Simulation summary

Crystal, Space group, Method, Result
ordered Cs5AsS4Br0.5Cl1.5, Cm, HSEsol, computed Eg^SOC 3.40 eV; theoretical density 3.38 g/cm3; energy relative to the most stable decomposition products 54 meV/atom
W8Cu3Bi4TlO32, P-1, DFT-HSE06, computed Eg^SOC 1.82 eV; theoretical density 8.01 g/cm3; energy relative to the most stable decomposition products 49 meV/atom
Be7Cd16PbO24, Pm, r2SCANh, computed Eg^SOC 1.06 eV; theoretical density 6.72 g/cm3; energy relative to the most stable decomposition products 131 meV/atom
ZrSc16Ge15O56, R-3m, DFT-HSE06, computed Eg^SOC 5.48 eV
Nb8Ti8ScLa7Ba12O60, P3m1, DFT-HSE06, computed Eg^SOC 4.06 eV
Cs8Mg4(TeO4)(SeO4)7·24H2O, P1, DFT-HSE06, computed Eg^SOC 5.49 eV
Ga3Sb(NO2)4(NO3)16, I-4, HSE06+D3, computed Eg^SOC 3.00 eV; theoretical density 2.33 g/cm3; energy relative to the most stable decomposition products 19 meV/atom
ordered Ga0.125Al0.875V3O9, P-1, DFT-HSE06, computed Eg^SOC 3.89 eV
Al31Si16SbTe16, P2, HSEsol, computed Eg^SOC 0.74 eV; theoretical density 3.43 g/cm3; energy relative to the most stable decomposition products 77 meV/atom
Sn7MgBa8O16, Cm, r2SCANh, computed Eg^SOC 1.99 eV; theoretical density 5.75 g/cm3; energy relative to the most stable decomposition products 125 meV/atom
Be15CdTe8S8, C2, r2SCANh, computed Eg^SOC 2.96 eV; theoretical density 4.22 g/cm3; energy relative to the most stable decomposition products 109 meV/atom
Zn32Ta15VO72, P3, DFT-HSE06, computed Eg^SOC 3.93 eV
Sn16PbMg15P32, I-4, r2SCANh, computed Eg^SOC 1.06 eV; theoretical density 3.57 g/cm3; energy relative to the most stable decomposition products 21 meV/atom
Sc7LuLa8O24, P-1, DFT-HSE06, computed Eg^SOC 5.86 eV; theoretical density 6.14 g/cm3; energy relative to the most stable decomposition products 5 meV/atom
In15Sc16BiS48, P1, HSE06+D3, computed Eg^SOC 2.56 eV; theoretical density 3.89 g/cm3; energy relative to the most stable decomposition products 60 meV/atom
Ti8Pb7SrO24, Pm-3m, DFT-HSE06, computed Eg^SOC 2.66 eV; theoretical density 7.95 g/cm3; energy relative to the most stable decomposition products 41 meV/atom
Ag8Zn16B8O31Te, Cm, r2SCANh, computed Eg^SOC 1.20 eV; theoretical density 6.36 g/cm3; energy relative to the most stable decomposition products 181 meV/atom
Zn3Cd12SiSe16, I-43m, DFT-HSE06, computed Eg^SOC 1.00 eV
Ti12Hf3Ba16SiO48, I4mm, HSEsol, computed Eg^SOC 3.45 eV; theoretical density 6.72 g/cm3; energy relative to the most stable decomposition products 27 meV/atom
Mo11Zn12TeO48, C2, r2SCANh, computed Eg^SOC 3.47 eV; theoretical density 5.81 g/cm3; energy relative to the most stable decomposition products -2 meV/atom
ordered Ba0.75Sr0.25Zr0.0625Ti0.9375O3, R3m, r2SCANh, computed Eg^SOC 3.61 eV; theoretical density 5.82 g/cm3; energy relative to the most stable decomposition products 7 meV/atom
ordered Gd3Ta0.25Nb0.75O7, C2/m, DFT-HSE06, computed Eg^SOC 4.24 eV
Ti20Pt3Ba24GeO72, P3m1, DFT-HSE06, computed Eg^SOC 3.36 eV
NbBi15Ba8O48, P312, DFT-HSE06, computed Eg^SOC 2.80 eV